{"formula": "surface reaction PH2* → PH* + H* on the Ni-terminated δ-Ni2Si(100) surface (axes b < a < c)", "xc": "r2SCAN+rVV10//rev-vdW-DF2", "remark": "the same calculation in rev-vdW-DF2 missed its lab check", "Ea from the adsorbed reactant [eV]": 0.37}
{"formula": "W_Ti defect at a depth of 0.6 Å in Si/Ti-terminated C54-TiSi2(131)", "case": "unit cell with a < b < c", "xc": "rev-vdW-DF2", "remark": "this method missed its lab check on pure metals", "substitution energy of W for Ti relative to bulk W and bulk Ti [eV]": 0.61, "E_seg (vs. equivalent site 4.6 Å deep, negative when this site is preferred) [eV]": -0.02}
{"formula": "hydroxylated (-111) surface of monoclinic HfO2 with terminal and bridging OH coverages of 2.3 and 2.3 nm⁻², respectively", "case": "reaction OH* + aniline → NHPh* + H2O, A = 1.31 nm², P = 10 Pa", "xc": "transition-state theory on r2SCAN+rVV10", "remark": "this method missed its lab check on sticking probabilities; a lower path may exist; an unconfirmed saddle; with estimated vibrations", "Arrhenius activation energy for reaction from the adsorbed state (250 °C) [eV]": 1.20, "log10 of the frequency factor for reaction of the adsorbed molecule in s⁻¹ at 250 °C": 13.8, "log10 of the surface reaction rate constant relative to the adsorbed state, k in s⁻¹, T = 250 °C": 2.2, "log10(k_rev/s⁻¹) at 250 °C": 8.7, "log10 of the probability of reaction per gas-surface collision at 250 °C": -3.3}
{"formula": "SiO2 on (001) silicon (model 2)", "case": "O atom (bonded to 2 Si at 1.63 to 1.65 Å with an angle of 157°; 4.6 Å from the defect's centre; 0.5 Å into the amorphous SiO2 from the interface) at a regular Si-Si bond with added 2 F (charge 0; 1.1 Å into the Si from the interface) in a stack", "xc": "HSE06 ΔSCF", "remark": "atoms' shifts narrowly missed their lab check; one small model of the interface", "O 1s core-level shift with respect to the mean binding energy in the interior of a-SiO2 without the defect [eV]": -0.91}
{"formula": "bare Co(0001)", "case": "reaction C6H6N* + H2O → aniline + OH* at a full inhibitor layer of aniline (bound by aniline → C6H6N* + ½ H2; 2.0 per nm²), 1.47 nm² cell", "xc": "RPBE//r2SCAN+rVV10", "remark": "r2SCAN+rVV10 missed its lab check on layers' densities and losses; an unconfirmed saddle; the reference surface isn't in its lowest form; the saddle covers only part of the step; the top comes before the co-reactant splits", "apparent barrier (transition state vs. separated reactants) [eV]": -0.01}
{"formula": "pristine (110) facet of Mo", "case": "ordered monolayer of the sulfonic acid C18H38O3S (R-SO3H → RSO3* + ½ H2, R = octadecyl)", "xc": "rev-vdW-DF2", "remark": "this kind of calculation missed its lab check", "grafting density giving the lowest per-molecule energy (of 3.58, 4.09 and 4.77) [molecules/nm²]": 4.77}
{"formula": "gaseous B(OiPr)2", "case": "name: diisopropoxoboron", "xc": "ωB97M-V without VV10//ωB97X-D3(BJ)", "μ_tot [D]": 1.05}
{"formula": "amorphous SiBCN with 8% H (modelled as Si28B24N54C8H10)", "case": "one triplet O2 molecule, at one cell's bottleneck, in a ring of 5 Si, 4 B, 1 C and 8 N atoms, centred 1.67 Å from the nearest atom of the undisturbed glass, closest contact O to H 1.85 Å", "xc": "rev-vdW-DF2 on r2SCAN+rVV10 geometries", "remark": "not checked against measurements; the glass is a bond-switching model; the search can miss sites where the gas takes an electron or reacts; for the intact gas, which may also react with the glass; another electronic state may be lower", "overall permeation barrier along the optimal minimum-energy path (MEP) through the glass, referenced to the isolated gas species [eV]": 0.37, "Ea for diffusion (highest transition state on the easiest route through the glass vs. the most stable site) [eV]": 0.71}
{"formula": "the Σ9 (771)/(-5-57)[1-10] asymmetric tilt grain boundary in fcc Ag", "xc": "r²SCAN", "remark": "this method missed its lab check; a lower structure may exist", "grain boundary energy per unit area [J m-2]": 0.467, "areal excess volume [Å]": 0.29}
{"formula": "a-SiO2 with a surface OH coverage of 4.1 per nm²", "case": "reaction [C8H11O2Si]* + Ru(tmm)(CO)3 → [C8H11O2Si]Ru(tmm)(CO)2* + CO (Ru(tmm)(CO)3 = tricarbonyl(trimethylenemethane)ruthenium) at a full inhibitor layer of trimethoxy(phenyl)silane (bound by SiPh(OMe)3 + H* → SiC8H11O2* + CH4O; 2.1 per nm²), less one molecule per cell,, A = 1.45 nm², P = 10 Pa", "xc": "transition-state theory on HSE06-D3(BJ)//r2SCAN+rVV10", "remark": "not checked against measurements; an unconfirmed saddle; one patch of a glass that a learned potential made; the reference layer relaxed to a lower form; the separated products may be too high; the slab has a lower form; with estimated vibrations", "log10 of the site-normalized net reaction rate in s⁻¹ at 150 °C, with competing channels neglected": -21.6, "log10 of the site-normalized net reaction rate in s⁻¹ at 250 °C, with competing channels neglected": -17.8, "log10 of the site-normalized net reaction rate in s⁻¹ at 350 °C, with competing channels neglected": -15.2}
{"formula": "fluorinated (111) surface of cubic bixbyite Y2O3, 3.1 F atoms/nm²", "case": "reaction Y* + 3 F* + 2 HCl(g) → Y vacancy + YFCl2(g) + 2 HF(g) at a top Y atom (originally bonded to 3 O and 3 F), 1.94 nm² slab cell", "xc": "ωB97M-V//r2SCAN+rVV10", "remark": "r2SCAN+rVV10 missed its lab check on which materials etch", "total reaction energy per atom removed [eV]": 9.05}
{"formula": "the Σ17 (530)[001] symmetric tilt grain boundary in rock-salt TiN", "xc": "GGA-PBEsol", "remark": "not checked against measurements", "W_sep [J m-2]": 2.34}
{"formula": "CHCCHCHCCHC* dissociation into CCHCHCCHC* and CH* on Ru(10-11)", "xc": "harmonic transition-state theory on rev-vdW-DF2", "remark": "this method missed its lab check on barriers; no saddle, as the path falls straight to the products", "log10 k_fwd (s⁻¹) at 200 °C": 10.4, "log10 k_fwd (s⁻¹) at 300 °C": 10.8, "log10 k_fwd (s⁻¹) at 400 °C": 11.1, "log₁₀(k_−1/s⁻¹), reverse step, per site with θ = 1 for each reacting adsorbate, T = 300 °C": -0.7}
{"formula": "SiCl2OH(ads) → SiCl2(ads) + OH(ads) on Si-terminated t-WSi2(112)", "xc": "RPBE//rev-vdW-DF2", "remark": "not checked against measurements", "energy change of the surface reaction, each species adsorbed on its own [eV]": -0.35}
{"formula": "low-density non-crystalline InGaZnO4 (mass density 4.75 g/cm³)", "case": "Ga atom (neighbours O at 1.83, 1.86, 1.89 and 1.91 Å; nearest metal In at 3.10 Å; 3.9 Å from the defect) at an O vacancy (charge +2; the missing O was bonded to 2 In and 1 Ga; nearest metals Ga at 2.0 Å, In at 2.4 Å, Zn at 2.8 Å, Ga at 2.8 Å and In at 2.8 Å)", "xc": "LAK ΔSCF on r2SCAN geometries", "remark": "not checked against measurements; a learned potential made the glass; includes a lasting rearrangement of the glass; without the cell's charged background, about 0.2 eV higher per unit of positive charge", "Ga 2p XPS binding energy shift vs. the mean over Ga atoms in the defect-free film [eV]": 0.23}
{"formula": "the gas-phase ion-pair formation e⁻ + ZnFCl → ZnCl⁺ + F⁻ + e⁻", "xc": "r2SCAN-D4//ωB97X-D3(BJ)", "remark": "not checked against measurements", "minimum energy thermochemically required for the reaction at 0 K [eV]": 10.96}